According to MACE-MPA-0 (machine-learned potential), C on the N site (C_N) (4-fold site) in HgTiN2 in #156 (1 in 18) has a substitution energy of 2.50 eV.

According to SevenNet-l3i5 (machine-learned potential), F substituting for O (site 2 of 3) in Mg3CdO4 in P4/mmm (under -1% of biaxial strain in the (001) plane, 1 in 16) has a substitution energy of 0.45 eV.

At the PET-OMAD-S (machine-learned potential) level, Ge on the Al site (Ge_Al) (14-fold site) in IrCu2Al3 in #12 (1 in 12) shows a substitution energy of 1.31 eV.

According to DFT-PBE, Pb on the Al site (Pb_Al) in AgAlTe2 in #160 (1 in 7) has a substitution energy of -0.16 eV.

At the revPBE level, vanadium on the Hf site (site 2 of 2) in Hf3TiN4 in #2 (under +1.5% of biaxial strain in the (010) plane ({110} on the underlying cubic axes), 1 in 12) (remark: doubtful: it includes the strain energy of another functional's geometry) shows a substitution energy of 1.54 eV.

At the DFT-PBE level, Nb on the Ta site (Nb_Ta) in Ta2O2F3 in #15 (1 in 8) shows a substitution energy of -0.35 eV.

According to DFT (r2SCAN), In on the Zn site (In_Zn) (next to 4 S) in Zn2SSe in #115 (1 in 16) has a substitution energy of 1.86 eV.

According to MACE-MPA-0 (machine-learned potential), Sn on the Al site (Sn_Al) in 2H-AgAlO2 (1 in 8) has a substitution energy of 4.27 eV.

According to PET-OMAD-S (machine-learned potential), Li on the Au site (Li_Au) in A15 Nb3Au (1 in 8) has a substitution energy of 1.73 eV.

At the WC level, Cd on the Zn site (Cd_Zn) (next to 3 Se and 1 Te) in Zn2SeTe in #156 (1 in 18) (remark: doubtful: it includes the strain energy of another functional's geometry) shows a substitution energy of 0.05 eV.

At the PET-OMat-S (machine-learned potential) level, S on the As site (S_As) in CdGePAs in #160 (1 in 7) shows a substitution energy of -1.24 eV.

At the SevenNet-l3i5 (machine-learned potential) level, P on the S site (P_S) (site 2 of 2) in BiNb2SbS4 in #164 (1 in 16) shows a substitution energy of 0.75 eV.

According to DFT-PBEsol, Nb on the Mo site (Nb_Mo) (site 1 of 2) in CaPbMo2O8 in #82 (1 in 4) has a substitution energy of -0.37 eV.

According to SevenNet-0 (machine-learned potential), Ga substituting for Pb (site 2 of 3) in Pb3ZrTi2O9 in P4mm (1 in 6) has a substitution energy of 0.62 eV.

At the PET-OMat-S (machine-learned potential) level, Si substituting for As (site 3 of 3) in Al2AsSb in P1 (1 in 6) shows a substitution energy of 1.46 eV.

At the SCAN level, Ge substituting for P in In4PN3 in P-43m (1 in 4) (remark: doubtful: it includes the strain energy of another functional's geometry) shows a substitution energy of 2.37 eV.